DFT results

At the r2SCAN level, SiC in F-43m (under equibiaxial tensile strain in the (110) plane, relaxed along the normal) shows a tension-positive in-plane direct stress along [001] at the highest stress reached of 48.6 GPa, a normal stress σ acting in the plane at 90° to [001], at the highest point of the stress-strain curve (σ > 0 in tension) of 44.4 GPa, a smallest silicon–carbon separation at maximum stress between atoms that were neighbours at zero strain of 1.94 Å and a maximum Si–C bond length at peak stress (bonds as defined in the unstrained crystal) of 2.27 Å.

At the r2SCAN level, ZnO in P63mc (wurtzite structure, in uniaxial strain normal to (11-20), lateral lattice held) (remark: past the first instability in r2SCAN) shows a tension-positive in-plane direct stress along [0001] at the highest stress reached of 12.1 GPa, a normal stress σ acting in the plane at 90° to [0001], at the highest point of the stress-strain curve (σ > 0 in tension) of 13.5 GPa, a smallest zinc–oxygen separation at maximum stress between atoms that were neighbours at zero strain of 2 Å and a maximum Zn–O bond length at peak stress (bonds as defined in the unstrained crystal) of 2.28 Å.